| crystal | system | theory | remark | Al segregation energy with respect to the middle of the slab (negative values favor segregation) [eV per Al] |
|---|---|---|---|---|
| a free-standing (001) film of 6 cation layers cut from monoclinic (P21/c) ZrO2 | 2×1 cell, bare, doped with 1 Al for Zr and 1 interstitial H per 54 Å² cell, dopants in the outermost cation layer | LDA on r2SCAN+rVV10 geometries | the same calculation in r2SCAN+rVV10 missed its lab check; includes a lasting rearrangement of the host | -1.523 |